{"compound": "reduced-density amorphous InGaZnO4 (ρ = 4.75 g cm⁻³)", "system": "O atom (bonded to 1 In, 1 Ga and 1 Zn; 3.36 Å from the defect) at interstitial H (charge -1; as H on metal; nearest metals In at 1.7 Å, Ga at 2.8 Å, Ga at 3.5 Å and Zn at 3.7 Å)", "method": "DFT-r2SCAN", "remark": "not checked against measurements; a learned potential made the glass; usually not the lowest form at this charge; without the cell's charged background, about 0.2 eV higher per unit of positive charge; with the core hole its sign may differ", "initial-state chemical shift of the O 1s binding energy from its mean in the defect-free film [eV]": -0.48, "ΔE_B(O 1s, initial state) with respect to the same site in the defect-free cell [eV]": -0.11}